Computed values

Formula, Symmetry, Case, Theory, Remark, Result
Pb2CdSnTe4, Cccm, +1.6% uniaxial strain along [100], DFT (PBEsol), -, atomic volume 31 Å3/atom
Hf4Si2AsS, P-6m2, -, MACE-MPA-0 (machine-learned potential), -, modulus of rigidity (Hill average) 64.28 GPa; aggregate Young's modulus Y (VRH) 162.3 GPa; elastic stiffness coefficient c11 162.5 GPa; elastic stiffness coefficient c12 63.33 GPa; elastic stiffness coefficient c13 96.66 GPa; elastic stiffness coefficient c33 210.5 GPa
C14H18Br2At2N2, P-1, "+1.5% uniaxial strain along [100], other dimensions held", B1WC, -, calculated electronic band gap 3.5 eV
U2NBiTe2, P-4m2, -, PBEsol+SOC, -, DOS within ~0.2 eV of E_F 1.942 states/eV per atom; maximum local spin moment 1.897 μB; maximum absolute local orbital moment 2.761 μB
TiNb2WCo2, I4mm, under biaxial strain of +1.5% in the (001) plane, HISS, -, atomic volume 15 Å3/atom
C6H11NSe5, P1, 2 GPa, HSE06+D3, -, distance from hydrogen to the furthest atom in its first coordination sphere 1.498 angstrom; relative volume change -12.35 %
SiCl3At, Pmn2_1, in the SiBr3At lattice, HSE06+D3, -, calculated smallest valence-to-conduction band gap at the same k-point 4.882 eV
BaRuN3, Cmcm, -, TM, -, DOS within ~0.2 eV of E_F 0.345 states/eV per atom
Ce2Ru2Al2C, C2/m, -1% uniaxial strain along [100], HSEsol, -, magnetic moment 0.3 μB per atom
Au2In2S3Te, C2, -, DFT (PBEsol), doubtful, reciprocal of the direction-averaged inverse hole effective mass 0.920 m0
Mn2Ga3, P-3m1, -, DFT-LDA, -, calculated electronic band gap 0.0 eV
Ta3Fe, Pm-3n, -, OFR2, -, DOS within ~0.2 eV of E_F 0.719 states/eV per atom